Computed values

- O-vacancy–2H complex near the interface of a Si4O5N2 overlayer on Si(001), 0.6 Å into the Si from interface 2: HISS (remark: one site in one model; a nearby site is lower; a lower state of another sort isn't counted; not checked against measurements) binding energy (positive if bound) relative to 2 free H atoms (charge 0 before and after) 4.57 eV, binding energy (positive if bound) relative to 2 free H atoms (Fermi level at the VBM of Si) 4.57 eV, binding energy (positive if bound) relative to 2 free H atoms (Fermi level at mid-gap of Si) 4.57 eV, binding energy (positive if bound) relative to 2 free H atoms (Fermi level at the CBM of Si) 4.57 eV
- O-vacancy–2H complex near the interface of an Al2O3 overlayer on Al0.25Ga0.75N(0001), 0.8 Å into the amorphous Al2O3 from interface 1, the Ga face, (0001), of Al0.25Ga0.75N against Al2O3: HISS (remark: one site in one model; the passivant doesn't stay bonded at the defect; not checked against measurements) binding energy (positive if bound) relative to 2 free H atoms (charge +1 before and after) 3.68 eV
- defect complex V_O + 2 H near the heterointerface of an amorphous Hf0.5Zr0.5O2 film on amorphous SiO2, 1.2 Å into the amorphous Hf0.5Zr0.5O2 from interface 1: HISS (remark: one site in one model; not checked against measurements) binding energy (positive if bound) relative to 2 free H atoms (Fermi level at the CBM of amorphous Hf0.5Zr0.5O2) 1.79 eV
- O-vacancy–2H complex near the interface of a SiO2 overlayer on the polar Al0.25Ga0.75N faces, 1.0 Å into the amorphous SiO2 from interface 1, the metal face, (0001), of Al0.25Ga0.75N against SiO2: HSE06 (remark: one site in one model; not checked against measurements) binding energy (positive if bound) relative to 2 free H atoms (charge +1 before and after) 5.01 eV, binding energy (positive if bound) relative to 2 free H atoms (charge 0 before and after) 5.94 eV, binding energy (positive if bound) relative to 2 free H atoms (Fermi level at the CBM of Al0.25Ga0.75N) 5.94 eV
- complex of one oxygen vacancy and 2 hydrogen atoms near the interface of amorphous SiO2 with the β-Ga2O3(-201) substrate, 1.0 Å into the β-Ga2O3 from interface 1: r²SCAN (remark: one site in one model; the passivant doesn't stay bonded at the defect; a nearby site is lower; a lower state of another sort isn't counted; includes a wider rearrangement of the stack; its depth differs with its charge; not checked against measurements) binding energy (positive if bound) relative to 2 free H atoms (Fermi level at the VBM of β-Ga2O3) 9.24 eV
- defect complex V_O + 2 H near the heterointerface of an amorphous ZrO2 film on amorphous Al2O3, 0.1 Å into the amorphous Al2O3 from interface 1: HISS (remark: one site in one model; a nearby site is lower; a lower state of another sort isn't counted; not checked against measurements) binding energy (positive if bound) relative to 2 free H atoms (charge 0 before and after) 6.40 eV
- O vacancy with added 2 H near the interface of La-doped HfO2/SiO2 on Si(001), 0.2 Å into the amorphous HfO2 from interface 2, the first interface of SiO2 with HfO2: HISS (remark: one site in one model; not checked against measurements) binding energy (positive if bound) relative to 2 free H atoms (charge +1 before and after) 4.35 eV, binding energy (positive if bound) relative to 2 free H atoms (charge 0 before and after) 5.44 eV
- V_O + 2 H near the m-HfO2(001)/a-SiO2 interface, 6.2 Å into the amorphous SiO2 from interface 1: HISS (remark: one site in one model; its depth differs with its charge; not checked against measurements) binding energy (positive if bound) relative to 2 free H atoms (charge +1 before and after) 4.33 eV
- an O vacancy with added 2 H near the interface of SiO2 on GaN(1-100), 0.7 Å into the amorphous SiO2 from interface 1: HSE06 (remark: one site in one model; not checked against measurements) binding energy (positive if bound) relative to 2 free H atoms (charge +1 before and after) 4.80 eV, binding energy (positive if bound) relative to 2 free H atoms (charge 0 before and after) 4.12 eV, binding energy (positive if bound) relative to 2 free H atoms (Fermi level at the CBM of GaN) 4.12 eV
- defect complex V_O + 2 H near the heterointerface of an amorphous Al2O3 film on amorphous InGa3Zn2O8, 0.7 Å into the amorphous Al2O3 from interface 1: HISS (remark: one site in one model; includes a wider rearrangement of the stack; not checked against measurements) binding energy (positive if bound) relative to 2 free H atoms (charge 0 before and after) 5.50 eV
- regular Si-Si bond with 2 added H atoms near the SiO2/Si0.75Ge0.25(001) interface, Si0.75Ge0.25 strained to Si, 1.6 Å into the Si0.75Ge0.25 from interface 1: r²SCAN (remark: one site in one model; includes a wider rearrangement of the stack; its depth differs with its charge; not checked against measurements) binding energy (positive if bound) relative to 2 free H atoms (charge 0 before and after) 4.48 eV, binding energy (positive if bound) relative to 2 free H atoms (Fermi level at the VBM of Si0.75Ge0.25) 4.48 eV, binding energy (positive if bound) relative to 2 free H atoms (Fermi level at mid-gap of Si0.75Ge0.25) 4.48 eV, binding energy (positive if bound) relative to 2 free H atoms (Fermi level at the CBM of Si0.75Ge0.25) 4.48 eV
- V_As + 2H defect close to the interface of Al2O3 on In0.5Ga0.5As(001) with cation termination, 2.0 Å into the In0.5Ga0.5As from interface 1, the upper cation-terminated (001) face of In0.5Ga0.5As against Al2O3: HSE06 (remark: one site in one model; includes a wider rearrangement of the stack; the passivant doesn't stay bonded at the defect; its depth differs with its charge; not checked against measurements) binding energy (positive if bound) relative to 2 free H atoms (Fermi level at the VBM of In0.5Ga0.5As) 4.75 eV
- a regular Si-Si bond with added 2 H near the interface of SiO2 on relaxed Si0.5Ge0.5(001), 0.7 Å into the Si0.5Ge0.5 from interface 2: HSE06 (remark: one site in one model; not checked against measurements) binding energy (positive if bound) relative to 2 free H atoms (charge 0 before and after) 4.54 eV, binding energy (positive if bound) relative to 2 free H atoms (Fermi level at the VBM of Si0.5Ge0.5) 4.54 eV, binding energy (positive if bound) relative to 2 free H atoms (Fermi level at mid-gap of Si0.5Ge0.5) 4.54 eV, binding energy (positive if bound) relative to 2 free H atoms (Fermi level at the CBM of Si0.5Ge0.5) 4.54 eV